compound	symmetry	system	theory	remark	surface energy [J/m²]
Sr4PdPb(100) slab	Pmn2_1	d_slab = 8.0 Å	r2SCAN meta-GGA	doubtful: it includes the strain energy of another functional's geometry	0.45
Ru2Pt(110) slab	C2/m	d_slab = 10.4 Å	r2SCAN meta-GGA	doubtful: it includes the strain energy of another functional's geometry	2.95
Ta2B	Pbcn	(001) surface, 5.6 Å film	PET-OMat-S (machine-learned potential)	-	2.52
Pb3SeTe2(110) slab	I4/mmm	d_slab = 12.7 Å	DFT (PBEsol)	-	0.20
TiMoN	I-4m2	(100) surface, 6.4 Å film	DFT (PBE)	-	1.82
Ti3Ta2NbC6(100) slab	C2/m	d_slab = 4.7 Å	r2SCAN meta-GGA	doubtful: it includes the strain energy of another functional's geometry	3.87
marcasite-type ruthenium diantimonide(010) slab	Pnnm	d_slab = 16.7 Å	DFT-LDA	doubtful: it includes the strain energy of another functional's geometry	1.51
CuS2 (copper disulphide)	Pa-3	(001) slab, d_slab = 8.6 Å	PET-OMat-S (machine-learned potential)	-	0.15
Ni2Al5	C2/m	(100) surface, 13.3 Å film	r2SCAN meta-GGA	doubtful: it includes the strain energy of another functional's geometry	1.20
MnP-type NiSi	Pnma	(100) surface, 7.7 Å film	SevenNet-l3i5 (machine-learned potential)	-	1.90
CuO	P63mc	(10-10) surface, 10.8 Å film	DFT-LDA	-	0.75
CuCrSe2 (copper chromium diselenide)	R3m	(11-20) slab, d_slab = 3.7 Å	PET-OMat-S (machine-learned potential)	-	0.34
ordered Zr0.5Ti0.5Si2(110) slab	F222	d_slab = 8.6 Å	DFT (PBEsol)	doubtful: it includes the strain energy of another functional's geometry	2.23
beta-NaFeO2-type magnesium silicon nitride(100) slab	-	d_slab = 13.2 Å	DFT (PBE)	doubtful: it includes the strain energy of another functional's geometry	1.88
YSc4N5	C2/m	(100) surface, 4.6 Å film	MACE-MPA-0 (machine-learned potential)	-	2.58
SnSiO4	I-4	(100) surface, 5.3 Å film	PET-MAD-S 1.6 (machine-learned potential)	-	0.62
WMo	P4/mmm	(110) surface, 6.7 Å film	WC	doubtful: it includes the strain energy of another functional's geometry	3.54
PtPdSi2	Pmn21	(100) surface, 5.3 Å film	DFT (PBE)	doubtful: it includes the strain energy of another functional's geometry	1.41
lacunar spinel GaNb4Se8(001) slab	-	d_slab = 5.2 Å	DFT (PBEsol)	-	0.46
ε-Cu3Sn	Pmmn	(100) surface, 6.4 Å film	PET-OMat-S (machine-learned potential)	-	0.96
Sn3Se2Te(11-20) slab	P-3m1	d_slab = 6.5 Å	r2SCAN meta-GGA	-	0.47
Al2BP3(100) slab	I-4m2	d_slab = 3.6 Å	DFT (PBEsol)	-	0.78
MgCd2SeTe2(010) slab	Cm	d_slab = 6.7 Å	DFT (PBE)	doubtful: it includes the strain energy of another functional's geometry	0.27
MgZnSe2	P3m1	(11-20) surface, 6.2 Å film	r2SCAN meta-GGA	-	0.45
Cs4CdAsP(11-20) slab	R3m	d_slab = 6.2 Å	DFT (PBEsol)	-	0.17
TiGe2O6	C2	(001) surface, 5.9 Å film	DFT (PBE)	-	1.43
Al2CS(11-20) slab	R3m	d_slab = 5.2 Å	PET-MAD-S 1.6 (machine-learned potential)	-	1.41
TaW3(010) slab	Cmmm	d_slab = 4.5 Å	EAM (force field)	-	2.39
rock-salt TiN	Fm-3m	(110) surface, 4.5 Å film	DFT (PBEsol)	doubtful: it includes the strain energy of another functional's geometry	3.26
LiBSe2(11-20) slab	P3m1	d_slab = 5.3 Å	DFT (PBE)	doubtful: it includes the strain energy of another functional's geometry	-0.22
SnGe4C(11-20) slab	P3m1	d_slab = 5.8 Å	PET-OMat-S (machine-learned potential)	-	0.18
AlSb (aluminium antimonide)	Cmcm	(110) slab, d_slab = 4.2 Å	DFT-LDA	doubtful: it includes the strain energy of another functional's geometry	0.42